cubic In [Im3̄m, No. 229]; SCAN; density of states N(E) averaged over approximately EF ± 0.2 eV 0.453 states/eV per atom; average Fermi velocity 15.22 10⁵ m/s
hexagonal Mn₃Ir [P6₃/mmc, No. 194]; PBEsol; density of states N(E) averaged over approximately EF ± 0.2 eV 1.054 states/eV per atom
cubic Rb₂SbBr₆ [Fm3̄m, No. 225], (111) face, 12.3 Å film; PBEsol; density of states N(E) averaged over approximately EF ± 0.2 eV 0.322 states/eV per atom
tetragonal MoGeSi [I4mm, No. 107], (110) face, 6.9 Å film; PBEsol; density of states N(E) averaged over approximately EF ± 0.2 eV 0.732 states/eV per atom
monoclinic Ni₂GeSi [P2₁/m, No. 11], (010) face, 3.4 Å film; PBEsol (remark: doubtful); density of states N(E) averaged over approximately EF ± 0.2 eV 0.321 states/eV per atom
B1 LaSb, (001) face, 16.1 Å film; PBE; density of states N(E) averaged over approximately EF ± 0.2 eV 0.118 states/eV per atom
tetragonal SrCo₂As₂ [I4/mmm, No. 139], (101) face, 7.5 Å film; RPBE; density of states N(E) averaged over approximately EF ± 0.2 eV 0.572 states/eV per atom; largest local magnetic moment (spin contribution) 0.000 Bohr magnetons
hexagonal Sr₂Ag₂AsPb [P6̄m2, No. 187], (112̄0) face, 7.1 Å film; PBE; density of states N(E) averaged over approximately EF ± 0.2 eV 0.829 states/eV per atom
NaZnSb, film with its surfaces parallel to the (100) planes, about 11 Å thick; WC; density of states N(E) averaged over approximately EF ± 0.2 eV 0.077 states/eV per atom
tetragonal Hf₃Ge₂ [P4/mbm, No. 127], (100) face, 10.6 Å film; PBE; density of states N(E) averaged over approximately EF ± 0.2 eV 0.808 states/eV per atom
CaAg [Cmcm], (100) surface, 4.1 Å film; vdW-DF-C09 (remark: doubtful); density of states N(E) averaged over approximately EF ± 0.2 eV 0.340 states/eV per atom
orthorhombic FeNiB₂ [Pmn2₁, No. 31]; PBE (remark: doubtful); density of states N(E) averaged over approximately EF ± 0.2 eV 0.269 states/eV per atom
TiN, (001) face, 4.2 Å film; PBE; density of states N(E) averaged over approximately EF ± 0.2 eV 0.556 states/eV per atom
orthorhombic Ni₂InSb [Pmn2₁, No. 31]; r2SCAN; density of states N(E) averaged over approximately EF ± 0.2 eV 0.350 states/eV per atom
cubic Al₃Ag [Pm3̄m, No. 221], (111) face, 9.4 Å film; RPBE+D3 (remark: doubtful); density of states N(E) averaged over approximately EF ± 0.2 eV 0.360 states/eV per atom
rock-salt HfC, (001) face, 20.9 Å film; LDA; density of states N(E) averaged over approximately EF ± 0.2 eV 0.121 states/eV per atom